Computed values

| Compound | Symmetry | Functional | Magnetization M [Bohr magnetons per atom] |
|---|---|---|---|
| NaNi4H8 | C2/m | r2SCAN | 0.0 |
| NbRhSn half-Heusler | - | r2SCAN | 0.0 |
| Li2Ca2P6O18·8H2O | P-1 | r2SCAN+rVV10 | 0.0 |
| Fe2Co | I4/mmm | r2SCAN | 2.5 |
| Sr2CaF6 | Immm | r2SCAN | 0.0 |
| Y3Cu4Ge4 | Immm | r2SCAN | 0.0 |
| Li3PaSe4 | P2/c | r2SCAN | 0.0 |
| Sc3In5 | Cmmm | r2SCAN | 0.0 |
| SnGe2Si | I-42d | r2SCAN | 0.0 |
| YIn2Sn | P4/mmm | r2SCAN+rVV10 | 0.0 |
| Cs2AgNbTe4 | Fddd | r2SCAN+rVV10 | 0.0 |
| BaW2TeO9 | P21 | r2SCAN | 0.0 |
| Mo2Fe3Si | P63/mmc | r2SCAN | 1.2 |
| melilite-type Ba2CuGe2O7 | - | r2SCAN+U | 0.0 |
| BaAu2SiSe4 | I222 | r2SCAN | 0.0 |
| CaMn4Al8 | I4/mmm | r2SCAN | 0.0 |
| zincblende MnTe | - | r2SCANh | 0.0 |
| PbSnS2 | Pmc21 | r2SCAN+rVV10 | 0.0 |
| SnSb4Te | P2/m | r2SCAN+rVV10 | 0.0 |
| LiMgN | Pnma | r2SCAN+rVV10 | 0.0 |
| V6NiGa | Pm-3 | r2SCAN | 0.4 |
| ordered Ba0.5Sr0.5F2 | I41/amd | r2SCAN | 0.0 |
| chalcopyrite MgSiAs2 | I-42d | r2SCAN | 0.0 |
| MgZnSi | P63/mmc | r2SCAN | 0.0 |